First-principles data

Crystal; Space group; System; Functional; Remark; Energy of formation [eV/atom]
orthorhombic Zr5In; Cmmm; -; PBEsol; -; -0.18
BaSrCuO3; C2/c; -; PBEsol; doubtful: it relaxed to a cell whose proportions differ from the given one's by over 8%; -2.11
tetragonal FeAuZn; P4/nmm; -; SevenNet-l3i5 (machine-learned potential); doubtful: it relaxed to a cell whose proportions differ from the given one's by over 8%; -0.08
Li2IrCl6; R-3; sheet, 1 layer; r²SCAN+rVV10; -; -1.28